SrCaF4 [R-3m] by GW (G0W0 from PBEsol) => calculated minimum vertical band gap 10.53 eV
NiCd2MgO4 [P3m1] by r2SCAN meta-GGA => atomic volume 13.8 Å³/atom
Ba2AsTaO6 [Fm-3m] by MACE-MPA-0 (machine-learned potential) => polycrystalline P-wave velocity 5.593 km s⁻¹, polycrystalline transverse sound velocity 2.929 km s⁻¹, θ_D from the mean sound velocity 398.1 K
ordered Hg0.5Zn0.5Te [R3m], +4.5% [1-100]/[0001] shear strain by r2SCAN meta-GGA => calculated band-gap energy 0.24 eV
Ga2CO [P-6m2] by MACE-MPA-0 (machine-learned potential) => wavenumber of the lowest-lying optical phonon at the Brillouin zone centre (negative if imaginary) -254.5 cm⁻¹
RbKNb2O6 [P4/mmm], +1.6% uniaxial strain along [001], other dimensions held by DFT (PBEsol) => E_strain 3.974 meV per atom, σ (uniaxial, tension positive) 5.980 GPa
InSe [Pnnm] by DFT (PBEsol) => atomic volume 25.4 Å³/atom
SbAlPAs [P3m1] by DFT (PBE) => atomic volume 28.3 Å³/atom
Hf2W3Si10 [C2/m] by PET-OMat-S (machine-learned potential) => atomic volume 14.6 Å³/atom
HfWCSi [R3m] by DFT (PBEsol) (remark: doubtful) => electronic density of states near the Fermi level (within about 0.2 eV) 0.391 states/eV per atom
ZrHfSi2O8 [I-4m2] by DFT (PBE) => formation energy from the elements -3.18 eV per atom
BaAlBO3F2 [P-62c], -1.5% biaxial strain in the (0001) plane by DFT (PBEsol) => ε_⊥ (normal to the (0001) plane) 1.376 %